- WMo<sub>2</sub> [P4/mmm]: vdW-DF-C09 DOS within ~0.2 eV of E<sub>F</sub> 0.542 states/eV per atom
- V<sub>2</sub>Co<sub>3</sub>Ni [Cmmm]: HSE06 DOS within ~0.2 eV of E<sub>F</sub> 0.661 states/eV per atom
- Ti2AlC MAX phase [P63/mmc]: r2SCAN DOS within ~0.2 eV of E<sub>F</sub> 0.321 states/eV per atom
- MgPt<sub>2</sub>In [P4/mmm], same cell size and shape as MgNi<sub>2</sub>In: PBEsol DOS within ~0.2 eV of E<sub>F</sub> 0.384 states/eV per atom, mean Fermi velocity ⟨v<sub>F</sub>⟩ 7.720 10⁵ m/s, direction-averaged Drude plasma frequency 7.624 eV, ħω_p,ab 7.370 eV, Drude ħω_p (c-axis component) 8.107 eV, bulk resistivity × MFP, directional mean 8.165 10⁻¹⁶ Ω m²
- Cu<sub>3</sub>AsTe<sub>2</sub>Se<sub>2</sub> [C2], +2% uniaxial strain parallel to [001]: PBEsol DOS within ~0.2 eV of E<sub>F</sub> 0.368 states/eV per atom, strain energy 1.164 meV atom⁻¹, uniaxial stress (tension positive) 0.800 GPa
- FeNbF<sub>6</sub> [Fm-3m], +1% (001) biaxial strain: PBEsol DOS within ~0.2 eV of E<sub>F</sub> 0.618 states/eV per atom, spin polarization around the Fermi energy -100 %, largest on-site spin moment 3.440 Bohr magnetons, strain energy 2.007 meV atom⁻¹, average in-plane stress (tensile positive) 1.859 GPa
- Sc4PAsBi2 [P2/m]: PBEsol DOS within ~0.2 eV of E<sub>F</sub> 0.384 states/eV per atom, isotropic shear modulus μ (Hill approximation) 34.70 GPa, polycrystalline Young's modulus (Hill) 90.98 GPa, VRH Poisson's ratio 0.311, longitudinal wave velocity of the polycrystalline aggregate 4.391 km s⁻¹, polycrystalline transverse sound velocity 2.300 km s⁻¹
- TbRu2B2 (terbium ruthenium boride) [I4/mmm]: LDA DOS within ~0.2 eV of E<sub>F</sub> 6.616 states/eV per atom, largest on-site spin moment 0.000 Bohr magnetons
- Sc<sub>2</sub>S [P6<sub>3</sub>/mmc], same cell size and shape as Sc<sub>2</sub>Se: WC DOS within ~0.2 eV of E<sub>F</sub> 1.746 states/eV per atom
- HfNi5 [Cmmm], +1.5% biaxial strain in the (100) plane: HISS DOS within ~0.2 eV of E<sub>F</sub> 0.338 states/eV per atom, strain energy 4.372 meV atom⁻¹, average in-plane stress (tensile positive) 3.776 GPa
- Lu<sub>2</sub>Mn<sub>3</sub>NiSn<sub>4</sub> [C222], same cell size and shape as Lu<sub>2</sub>Mn<sub>3</sub>NiGe<sub>4</sub>: HSE06 DOS within ~0.2 eV of E<sub>F</sub> 0.362 states/eV per atom, spin polarization around the Fermi energy -42.04 %, largest on-site spin moment 3.976 Bohr magnetons
- thallium(I) selenide [P-3m1]: r2SCAN DOS within ~0.2 eV of E<sub>F</sub> 0.039 states/eV per atom